Q: What does DFT (r2SCAN) give for Ag7InSb2Zn2 (Cmmm)?
A: The ħω_p is 5.08 eV, the √⟨v_F²⟩ is 8.34 ×10⁵ m/s, the ρ·λ is 16.8 ×10⁻¹⁶ Ω m², the min. plasma freq. is 4.40 eV, the ħω_p (max) is 5.80 eV and the ρλ along the most favorable axis is 13.4 ×10⁻¹⁶ Ω m².

Q: What does DFT (r2SCAN) give for GdK3O9Te2 (P6_3/mmc)?
A: The gadolinium electric field gradient (Vzz) is 1.49 ×10²¹ V/m², the η of the EFG at Gd is 0.00, the size of the Gd NMR quadrupolar coupling CQ is 45.7 MHz, the maximum gadolinium nuclear quadrupole resonance (NQR) frequency is 22.9 MHz, the tellurium electric field gradient (Vzz) is 2.55 ×10²¹ V/m² and the η of the EFG at Te is 0.00.

Task: estimate the DFT (r2SCAN) result for Ca2TiPd3Sb4 (P-4m2).
Answer: mean Bader effective charge QB of Ca 1.46 e, mean Bader effective charge QB of Ti 1.27 e, mean Bader effective charge QB of Pd -0.79 e and mean Bader effective charge QB of Sb -0.46 e

Task: estimate the DFT (r2SCAN) result for AlMg2Pt3 (Cmmm).
Answer: K0 155 GPa

Q: What does DFT (r2SCAN) give for C15 Laves phase CeIr2?
A: The Ce 5d partial density of states at the Fermi level per eV per Ce atom is 0.71, the Ce 4f partial density of states at the Fermi level per eV per Ce atom is 2.04 and the Ir 5d partial density of states at the Fermi level per eV per Ir atom is 0.48.

Task: estimate the r2SCAN + SOC result for Co3GaN (Pm-3m).
Answer: spin-only magnetisation 0.73 T

Q: What does DFT (r2SCAN) give for In2Mg9Zn (P4/mmm)?
A: The spectral extent of optical hyperbolicity is 0.00 eV and the mean imaginary part of the interband dielectric function from 800 to 2500 nm is 50.

Task: estimate the DFT (r2SCAN) result for Ac2N6P2Ti (R-3m).
Answer: phosphorus electric field gradient (Vzz) -1.80 ×10²¹ V/m², η of the EFG at P 0.00, nitrogen electric field gradient (Vzz) 1.92 ×10²¹ V/m², η of the EFG at N 0.64, size of the N NMR quadrupolar coupling CQ 0.947 MHz and maximum nitrogen nuclear quadrupole resonance (NQR) frequency 0.861 MHz

Task: estimate the DFT (r2SCAN) result for ZrTi (Amm2).
Answer: Zr 4d electron count per atom (filled states) 3.2, Zr 4d-band center vs. EF (occupied states) -1.57 eV, Ti 3d electron count per atom (filled states) 2.9 and Ti 3d-band center vs. EF (occupied states) -1.32 eV

Q: What does r2SCAN+rVV10 give for HfSb6Y5 (C2/m)?
A: The mean Bader effective charge QB of Y is 1.71 e, the mean Bader effective charge QB of Hf is 1.66 e and the mean Bader effective charge QB of Sb is -1.70 e.

Q: What does r2SCAN+rVV10 give for La6PTe5 (C2/m)?
A: The mean Bader effective charge QB of La is 1.52 e, the mean Bader effective charge QB of P is -2.04 e and the mean Bader effective charge QB of Te is -1.41 e.

Task: estimate the DFT (r2SCAN) result for Al2PdRh (P4/mmm).
Answer: ΔHf -0.99 eV/atom